DFT results

rhombohedral Cd4SeTe3 in #160, +2% biaxial strain in the (10-10) plane by PET-OMat-S (machine-learned potential) => mean atomic volume 35.4 Å³ per atom
cubic TiPdAl2 in #225, at 4.5 GPa by PBE (remark: doubtful) => magnetic moment 0.00 μB per atom
trigonal Sn2C5Si in #156 by PBEsol => average DOS within approximately ±0.2 eV of the Fermi level 0.241 states/eV per atom
tetragonal BaHg2As2 in #139, +1.2% uniaxial strain along [110] by PBEsol => mean atomic volume 25.6 Å³ per atom
wurtzite MgTe in P63mc, started as wurtzite by PBEsol (remark: without LO-TO splitting) => top zone-centre optical mode 260 1/cm
trigonal Pb2Sc2Se5 in #156, P3m1 order with 29% unlike pairs by PET-OMAD-S (machine-learned potential) (remark: doubtful: it includes the strain energy of another functional's geometry) => energy per atom referenced to the P-3m1-ordered phase with 29% unlike pairs 54.95 meV atom⁻¹
AlInN2 in P3m1 by HSEsol => calculated direct band gap 1.926 eV [measured: Al0.5In0.5N (alloy, wurtzite, P63mc): optical gap = 2.56 eV (film, sputtered on sapphire, degenerate n-type 10^20-10^21 cm-3, Burstein-Moss shifted)]
trigonal Al4Te2SeS in #156, on the lattice of Ga4Te2SeS by PBE+D3(BJ) => calculated band gap 0.70 eV